Simulation summary

With DFT (r2SCAN), we obtain for a F atom occupying an O lattice site (FO) (next to 3 Hf) in lead hafnate (P-1) (on 1 of 18 sublattice sites) a substitution energy of 0.94 eV. With hybrid DFT (HSE06), we obtain for a Ni1 O6 Y2 Zn1(11-20) slab (R-3) (8.1 Å thin film) a surface energy of 1.18 J/m². With r2SCAN+SOC, we obtain for neutral antisite Mg on the La sublattice (MgLa) (site 3 of 3) in La5 Mg6 Sr1 (C2/m) (24-atom cell, μ_i = μ_i(pure element)) (remark: doubtful: it includes the strain energy of another functional's geometry) a formation energy of 0.69 eV. With DFT-LDA, we obtain for a Cl atom occupying a Se lattice site (ClSe) (site 2 of 2) in S1 Se1 Te2 Zn4 (R3m) (on 1 of 6 sublattice sites) a calculated gap between filled and empty levels of 0.000 eV. With hybrid DFT (HSE06), we obtain for Fe1 Pt2 Zn1 (P4/mmm) a density of states within about 0.2 eV of the Fermi level of 0.280 states/eV per atom, a spin polarisation near the Fermi level of -32.04 % and a largest spin moment on one atom of 3.520 μB. With MS1, we obtain for an Ag1 Pt8(0001) slab (P-31m) (6.8 Å thin film) (remark: doubtful: it includes the strain energy of another functional's geometry) a surface energy of 1.80 J/m². With DFT (r2SCAN), we obtain for a neutral Ag-site vacancy (VAg) (site 3 of 3) in Ag5 Cu4 (P-3m1) (36 atoms per supercell) a mean outward shift of the defect site's first shell of neighbours of -0.031 Å and a largest shift of a host atom of 0.068 Å. With r2SCAN+SOC, we obtain for a Mg2 Pd1(101) slab (I4/mcm) (6.3 Å thin film) a work function of 3.86 eV. With HISS, we obtain for PuBi (Fm-3m) (remark: not the ground state) a calculated band gap of 0.00 eV. With r2SCAN+rVV10, we obtain for Nb4 Pd7 Pt5 (Cm) a density of states within about 0.4 eV of the Fermi level of 0.511 states/eV per atom. Calculations on a Ca1 Ru1 Sn1(100) slab (P4/nmm) (13.5 Å thin film) with TASK yield a density of states within about 0.2 eV of the Fermi level of 0.423 states/eV per atom. Calculations on a N atom occupying a S lattice site (NS) in As1 S1 Y1 (Pnma) (on 1 of 16 sublattice sites) with DFT (PBEsol) yield a calculated gap between filled and empty levels of 0.000 eV. With HSEsol, we obtain for an In atom occupying a Cd lattice site (InCd) (site 4 of 5) in Cd5 S1 Te5 Zn1 (P3m1) (on 1 of 15 sublattice sites) a calculated widest gap near the Fermi level of 0.424 eV and a calculated gap between filled and empty levels of 0.000 eV. Calculations on a Co3 Fe4(0001) slab (R-3m) (17.0 Å thin film) with DFT (PBEsol) yield a surface energy of 2.81 J/m². With PET-MAD-S 1.6 (machine-learned potential), we obtain for Ag1 Mg1 Pd1 Zr1 (F-43m) a lowest optical phonon at the zone centre (negative if imaginary) of 81.23 cm⁻¹. With DFT (r2SCAN), we obtain for a Cs3 Se2 Te2(110) slab (P-1) (8.8 Å thin film) an electron affinity of 2.20 eV. With DFT (r2SCAN), we obtain for a Hf atom occupying a Sc lattice site (HfSc) in Ga1 O6 Sc3 (R-3) (on 1 of 12 sublattice sites) a lattice constant a of 8.786 Å, a lattice constant c of 10.28 Å, a mean distance from the doped site to its 6 nearest neighbours of 2.098 Å and a change in volume per atom of 0.828 %. Calculations on an As atom occupying an Al lattice site (AsAl) in perovskite Ti3AlC (As doping level: 25%) with hybrid DFT (HSE06) yield a density of states within about 0.4 eV of the Fermi level of 0.456 states/eV per atom. With evGW0@PBEsol, we obtain for a Zn atom occupying a Ca lattice site (ZnCa) in cubic pyrochlore calcium pyrotantalate (on 1 of 8 sublattice sites) a calculated widest gap near the Fermi level of 4.929 eV and a calculated gap between filled and empty levels of 4.929 eV. With DFT (PBEsol), we obtain for a neutral Pd-site vacancy (VPd) (8-fold site) in Bi2 Pd4 Sb2 Sr3 (P-3m1) (44 atoms per supercell) a density of states within about 0.4 eV of the Fermi level of 0.418 states/eV per atom. Calculations on a Se atom occupying a P lattice site (SeP) in As3 Cd2 P1 Si2 (C2) (on 1 of 4 sublattice sites) with PET-OMat-S+D3(BJ) (machine-learned potential) yield a substitution energy of 0.22 eV. With DFT (PBEsol), we obtain for Rh3P2 (C2) a lattice constant a of 9.370 Å, a lattice constant b of 12.45 Å and a lattice constant c of 7.389 Å. With hybrid DFT (HSE06), we obtain for a Mg1 Y2(001) slab (Cmcm) (8.1 Å thin film) (remark: doubtful: it includes the strain energy of another functional's geometry) a surface energy of 1.02 J/m². With PET-OMAD-S (machine-learned potential), we obtain for a B atom occupying a C lattice site (BC) (next to 3 Si and 1 W) in C6 Si5 W1 (P2) (on 1 of 12 sublattice sites) a substitution energy of 0.19 eV. With N12-SX, we obtain for As1 Be1 Li1 (P63mc) a calculated widest gap near the Fermi level of 1.879 eV and a calculated gap between filled and empty levels of 1.879 eV. With DFT (r2SCAN), we obtain for a neutral Cu vacancy in Rh3Cu (C2/m) (32-atom cell) a density of states within about 0.4 eV of the Fermi level of 1.405 states/eV per atom. With DFT (r2SCAN), we obtain for a neutral Ga-site vacancy (VGa) in Ag2 Ba1 Ga1 Ge1 (P4/nmm) (30-atom cell, μ_i = μ_i(pure element)) a formation energy of 0.81 eV. With DFT (PBEsol), we obtain for a (10-10) thin film of Bi1 Ca1 (thickness ≈ 13 Å, Ba substituted for the outermost Ca) (remark: doubtful) a work function of 1.36 eV. Calculations on a potassium fluoride(110) slab (Pm-3m) (6.7 Å thin film) with LAK (remark: doubtful: it includes the strain energy of another functional's geometry) yield a surface energy of 0.45 J/m². Calculations on Mo1 S8 W2 Zr1 (Pmm2) with HSE06+D3(BJ) (remark: doubtful: it includes the strain energy of another functional's geometry) yield a formation energy of -1.06 eV per atom. With r2SCAN+D3(BJ), we obtain for a Bi atom occupying a S lattice site (BiS) (site 2 of 2) in Ga2 In2 S1 Se3 (P1) (on 1 of 4 sublattice sites) a lattice constant a of 3.875 Å, a lattice constant b of 6.661 Å, a lattice constant c of 17.09 Å, a mean distance from the doped site to its 3 nearest neighbours of 2.786 Å and a change in volume per atom of 2.259 %. With r2SCAN+SOC, we obtain for Au2 Cu1 Mg3 Y3 (P-62m) a density of states within about 0.2 eV of the Fermi level of 0.692 states/eV per atom.